When a surface Ti atom (bonded to 8 Si, and to S of the adsorbate; level with the adsorbate-free surface's top heavy atom) beside reacted SO2 (split into 2 × O (on Si and Ti) and S (on Si and Ti)) on clean C54 TiSi2(001) surface (0.64 nm⁻² coverage) is calculated with r2SCAN+rVV10 (remark: the thin slab distorts; the surface is metastable, as it has a lower form; other products may be lower), the min. Ti-Si bond distance is 2.57 Å, the Ti-Si bond length (max) is 3.11 Å and the d(Ti–S_ads) is 2.29 Å.